Simulation summary

r2SCAN+rVV10 gives the reaction La-O + HBr → La-Br + H-O of one molecule with one La-O bond in La2O3 glass (at one 2.36 Å bond picked for a low product, with the attacked La bonded to 6 O, and the leaving O to 3 La at angles of 105° and 114° to the bond, before the molecule comes) (remark: a learned potential made the glass) a q_Bader(attacked La) of 2.12 e and a Bader effective charge of the departing O atom of -1.36 e. r2SCAN+rVV10 gives the reaction La-O + HF → La-F + H-O of one molecule with one La-O bond in La2Hf2O7 glass (at one 2.55 Å bond picked as typical, with the attacked La bonded to 8 O, and the leaving O to 1 Hf and 3 La at angles of 90°, 102° and 103° to the bond, before the molecule comes) (remark: a learned potential made the glass) a q_Bader(attacked La) of 2.15 e and a Bader effective charge of the departing O atom of -1.34 e.